Relaxed structures from a DFT study of the reaction SbH3(g) → SbH2* + H* (dissociative adsorption; SbH2 goes to the In atom and H to the P atom) at two bonded surface atoms (bare In and bare P) on clean InP(110)

They can include metastable forms, forms that only their symmetry keeps from distorting, and reference structures, such as a clean host or a free molecule. Many lattices were held, and may come from another functional. Learned potentials proposed many of the starting structures, and made any amorphous part.

A slab (15 H, 30 In, 30 P and 1 Sb atoms), relaxed in r2SCAN+rVV10 with the first 24 atoms held:
76
Lattice="12.4857 0 0 0 11.7716 0 0 0 27.5" pbc="T T F"
H 0 1.01 6
H 4.162 1.01 6
H 8.324 1.01 6
H 0 6.896 6
H 4.162 6.896 6
H 8.324 6.896 6
H 2.081 3.589 6.261
H 6.243 3.589 6.261
H 10.405 3.589 6.261
H 2.081 9.475 6.261
H 6.243 9.475 6.261
H 10.405 9.475 6.261
In 0 0 7.429
In 4.162 0 7.429
In 8.324 0 7.429
P 2.081 4.414 7.429
P 6.243 4.414 7.429
P 10.405 4.414 7.429
In 0 5.886 7.429
In 4.162 5.886 7.429
In 8.324 5.886 7.429
P 2.081 10.3 7.429
P 6.243 10.3 7.429
P 10.405 10.3 7.429
P -0.001 1.391 9.53
P 4.162 1.394 9.53
P 8.326 1.39 9.532
In 2.079 2.867 9.482
In 6.245 2.866 9.483
In 10.405 2.867 9.482
P 0 7.276 9.533
P 4.163 7.27 9.532
P 8.325 7.272 9.536
In 2.085 8.748 9.478
In 6.242 8.746 9.476
In 10.404 8.751 9.482
P 2.079 4.297 11.6
P 6.245 4.29 11.608
P 10.407 4.297 11.602
In 0.001 5.784 11.577
In 4.165 5.772 11.576
In 8.322 5.778 11.582
P 2.084 10.2 11.586
P 6.246 10.193 11.587
P 10.405 10.192 11.596
In 0 11.678 11.577
In 4.17 11.682 11.578
In 8.324 11.68 11.584
P 4.165 7.27 13.628
P 0.012 1.388 13.667
P 4.168 1.392 13.672
P 8.313 1.391 13.675
P 0.006 7.271 13.666
P 8.326 7.273 13.663
In 2.094 8.742 13.716
In 6.24 8.743 13.725
In 10.409 8.742 13.74
In 2.093 2.877 13.764
In 6.235 2.889 13.791
In 10.404 2.852 13.754
In 8.319 5.389 15.335
In 12.484 5.372 15.324
In 4.177 11.266 15.319
In 8.337 11.264 15.324
In 12.481 11.262 15.315
In 4.153 5.533 15.46
P 10.4 4.141 15.974
P 2.085 4.153 15.971
P 6.228 4.181 15.997
P 2.09 10.019 15.951
P 6.252 10.014 15.965
P 10.411 10.012 15.976
Sb 3.734 7.304 17.939
H 2.137 7.273 18.528
H 4.128 8.866 18.475
H 4.401 6.491 19.29

A slab (15 H, 30 In, 30 P and 1 Sb atoms), relaxed in r2SCAN+rVV10 with the first 24 atoms held:
76
Lattice="12.4857 0 0 0 11.7716 0 0 0 27.5" pbc="T T F"
H 0 1.01 6
H 4.162 1.01 6
H 8.324 1.01 6
H 0 6.896 6
H 4.162 6.896 6
H 8.324 6.896 6
H 2.081 3.589 6.261
H 6.243 3.589 6.261
H 10.405 3.589 6.261
H 2.081 9.475 6.261
H 6.243 9.475 6.261
H 10.405 9.475 6.261
In 0 0 7.429
In 4.162 0 7.429
In 8.324 0 7.429
P 2.081 4.414 7.429
P 6.243 4.414 7.429
P 10.405 4.414 7.429
In 0 5.886 7.429
In 4.162 5.886 7.429
In 8.324 5.886 7.429
P 2.081 10.3 7.429
P 6.243 10.3 7.429
P 10.405 10.3 7.429
P 0.002 1.386 9.534
P 4.164 1.381 9.538
P 8.322 1.393 9.529
In 2.086 2.858 9.465
In 6.239 2.866 9.479
In 10.406 2.864 9.481
P 0.002 7.287 9.524
P 8.322 7.272 9.535
In 2.097 8.75 9.485
In 6.237 8.744 9.475
In 10.398 8.749 9.476
P 4.165 7.26 9.552
P 2.088 4.328 11.552
P 6.244 4.306 11.59
P 10.403 4.312 11.593
In 4.181 5.803 11.641
In 8.318 5.794 11.593
In 12.482 5.794 11.562
P 2.089 10.174 11.612
P 6.252 10.171 11.596
P 10.392 10.192 11.583
In 0.002 11.652 11.57
In 4.176 11.656 11.583
In 8.313 11.681 11.576
P 8.295 1.411 13.649
P 12.474 1.389 13.645
In 2.096 2.804 13.6
P 0.002 7.315 13.632
P 4.186 1.378 13.668
In 10.388 2.854 13.725
P 8.318 7.256 13.696
In 10.381 8.759 13.733
In 6.219 2.931 13.769
P 4.174 7.216 13.752
In 2.138 8.74 13.78
In 6.219 8.732 13.75
In 12.322 5.463 15.291
In 4.17 11.259 15.339
In 8.323 11.292 15.303
In 12.482 11.266 15.299
In 8.303 5.359 15.369
P 2.13 4.426 15.586
In 4.37 5.827 15.926
P 6.253 4.112 16.007
P 10.391 4.099 15.994
P 6.262 10.034 15.969
P 10.399 10.039 15.955
P 2.07 10.052 15.986
H 1.928 3.537 16.672
H 4.297 8.565 17.868
H 2.24 7.25 17.96
Sb 3.874 7.004 18.441

A slab (15 H, 30 In, 30 P and 1 Sb atoms), relaxed in r2SCAN+rVV10 with the first 24 atoms held:
76
Lattice="12.4857 0 0 0 11.7716 0 0 0 27.5" pbc="T T F"
H 0 1.01 6
H 4.162 1.01 6
H 8.324 1.01 6
H 0 6.896 6
H 4.162 6.896 6
H 8.324 6.896 6
H 2.081 3.589 6.261
H 6.243 3.589 6.261
H 10.405 3.589 6.261
H 2.081 9.475 6.261
H 6.243 9.475 6.261
H 10.405 9.475 6.261
In 0 0 7.429
In 4.162 0 7.429
In 8.324 0 7.429
P 2.081 4.414 7.429
P 6.243 4.414 7.429
P 10.405 4.414 7.429
In 0 5.886 7.429
In 4.162 5.886 7.429
In 8.324 5.886 7.429
P 2.081 10.3 7.429
P 6.243 10.3 7.429
P 10.405 10.3 7.429
P 4.162 1.393 9.531
P 8.325 1.391 9.531
P 12.482 1.391 9.531
In 2.078 2.865 9.48
In 6.244 2.865 9.481
In 10.404 2.868 9.482
P 0 7.276 9.534
P 4.162 7.269 9.532
P 8.325 7.273 9.536
In 2.086 8.748 9.478
In 6.241 8.746 9.476
In 10.404 8.752 9.482
P 2.077 4.295 11.599
P 6.245 4.293 11.603
P 10.406 4.299 11.602
In 0.001 5.785 11.579
In 4.162 5.771 11.575
In 8.321 5.781 11.583
P 2.079 10.198 11.586
P 6.242 10.191 11.589
P 10.399 10.192 11.598
In 4.164 11.68 11.58
In 8.316 11.68 11.581
In 12.481 11.675 11.577
P 4.162 7.27 13.628
P 0.007 1.383 13.669
P 4.165 1.395 13.67
P 8.311 1.394 13.672
P 0.001 7.272 13.668
P 8.322 7.27 13.668
In 2.089 8.742 13.718
In 6.237 8.741 13.728
In 10.403 8.742 13.743
In 2.085 2.874 13.764
In 6.233 2.892 13.784
In 10.403 2.853 13.752
In 8.316 5.384 15.34
In 12.484 5.374 15.328
In 4.179 11.27 15.316
In 8.335 11.268 15.32
In 12.482 11.259 15.321
In 4.15 5.532 15.46
P 10.4 4.14 15.974
P 2.082 4.151 15.972
P 6.223 4.176 15.994
P 2.095 10.021 15.952
P 6.252 10.018 15.964
P 10.407 10.015 15.978
Sb 3.727 7.277 17.941
H 2.114 7.356 18.475
H 4.217 8.806 18.493
H 4.294 6.415 19.306

A slab (15 H, 30 In, 30 P and 1 Sb atoms), relaxed in r2SCAN+rVV10 with the first 24 atoms held:
76
Lattice="12.4857 0 0 0 11.7716 0 0 0 27.5" pbc="T T F"
H 0 1.01 6
H 4.162 1.01 6
H 8.324 1.01 6
H 0 6.896 6
H 4.162 6.896 6
H 8.324 6.896 6
H 2.081 3.589 6.261
H 6.243 3.589 6.261
H 10.405 3.589 6.261
H 2.081 9.475 6.261
H 6.243 9.475 6.261
H 10.405 9.475 6.261
In 0 0 7.429
In 4.162 0 7.429
In 8.324 0 7.429
P 2.081 4.414 7.429
P 6.243 4.414 7.429
P 10.405 4.414 7.429
In 0 5.886 7.429
In 4.162 5.886 7.429
In 8.324 5.886 7.429
P 2.081 10.3 7.429
P 6.243 10.3 7.429
P 10.405 10.3 7.429
P 4.161 1.391 9.533
P 8.326 1.39 9.532
P 12.483 1.39 9.532
In 2.078 2.864 9.481
In 6.244 2.863 9.479
In 10.404 2.868 9.482
P 0.001 7.276 9.534
P 4.162 7.274 9.529
P 8.325 7.274 9.536
In 6.243 8.748 9.478
In 2.082 8.751 9.482
In 10.406 8.752 9.483
P 2.076 4.295 11.6
P 6.244 4.29 11.601
P 10.404 4.303 11.6
In 0.001 5.786 11.58
In 4.162 5.768 11.563
In 8.319 5.783 11.584
P 2.08 10.193 11.597
P 6.242 10.193 11.591
P 10.404 10.193 11.598
In 0 11.678 11.581
In 4.161 11.678 11.583
In 8.321 11.678 11.58
P 4.164 7.264 13.622
P 0.009 1.396 13.67
P 4.162 1.394 13.674
P 8.32 1.393 13.668
P 0.003 7.275 13.668
P 8.323 7.273 13.671
In 2.092 8.74 13.739
In 6.236 8.741 13.729
In 10.405 8.745 13.744
In 2.088 2.885 13.775
In 6.239 2.878 13.776
In 10.407 2.864 13.754
In 0.006 5.389 15.339
In 8.322 5.387 15.341
In 4.157 11.272 15.328
In 8.335 11.27 15.32
In 12.479 11.27 15.319
In 4.171 5.478 15.416
P 10.408 4.146 15.978
P 2.092 4.167 15.991
P 6.24 4.157 15.99
P 2.076 10.025 15.97
P 6.245 10.028 15.96
P 10.407 10.02 15.977
H 4.177 7.339 16.641
Sb 4.337 7.826 18.307
H 5.741 6.839 18.453
H 3.349 6.486 18.772

A slab (15 H, 30 In, 30 P and 1 Sb atoms), relaxed in r2SCAN+rVV10 with the first 24 atoms held:
76
Lattice="12.4857 0 0 0 11.7716 0 0 0 27.5" pbc="T T F"
H 0 1.01 6
H 4.162 1.01 6
H 8.324 1.01 6
H 0 6.896 6
H 4.162 6.896 6
H 8.324 6.896 6
H 2.081 3.589 6.261
H 6.243 3.589 6.261
H 10.405 3.589 6.261
H 2.081 9.475 6.261
H 6.243 9.475 6.261
H 10.405 9.475 6.261
In 0 0 7.429
In 4.162 0 7.429
In 8.324 0 7.429
P 2.081 4.414 7.429
P 6.243 4.414 7.429
P 10.405 4.414 7.429
In 0 5.886 7.429
In 4.162 5.886 7.429
In 8.324 5.886 7.429
P 2.081 10.3 7.429
P 6.243 10.3 7.429
P 10.405 10.3 7.429
P -0.001 1.394 9.53
P 4.163 1.392 9.53
P 8.322 1.39 9.533
In 2.082 2.867 9.482
In 6.243 2.867 9.481
In 10.402 2.866 9.483
P -0.001 7.273 9.53
P 4.162 7.275 9.536
P 8.324 7.273 9.535
In 2.079 8.749 9.478
In 6.245 8.75 9.479
In 10.406 8.75 9.48
P 2.08 4.298 11.598
P 6.24 4.294 11.606
P 10.399 4.296 11.604
In 4.161 5.783 11.583
In 8.32 5.781 11.582
In 12.481 5.774 11.569
P 2.083 10.202 11.583
P 6.247 10.189 11.597
P 10.404 10.195 11.592
In 4.171 11.678 11.576
In 8.325 11.682 11.587
In 12.483 11.682 11.578
P 12.483 7.269 13.626
P 4.155 1.386 13.667
P 8.336 1.392 13.681
P 12.478 1.398 13.668
P 4.156 7.277 13.67
P 8.323 7.274 13.664
In 2.065 8.746 13.713
In 6.242 8.743 13.743
In 10.41 8.744 13.73
In 2.073 2.872 13.759
In 6.245 2.854 13.764
In 10.412 2.895 13.784
In 4.162 5.376 15.326
In 8.329 5.393 15.34
In 4.166 11.262 15.319
In 8.315 11.262 15.329
In 12.468 11.276 15.315
In 0.011 5.523 15.45
P 2.066 10.025 15.946
P 2.08 4.146 15.967
P 6.247 4.147 15.984
P 10.42 4.181 15.996
P 6.236 10.012 15.979
P 10.402 10.015 15.969
Sb 0.555 7.244 17.936
H 2.212 7.306 18.316
H 0.125 8.748 18.598
H 0.127 6.332 19.32
